First-principles data

At the r²SCAN level, Cu on the Si site at the (011) twin boundary in MnP-type NiSi (Si substitutional site, 2.0 Å off the boundary plane, 1 solute/0.66 nm²) (remark: not checked against measurements) shows an E_seg relative to a substitutional site in bulk NiSi (negative if bound) of 0.10 eV.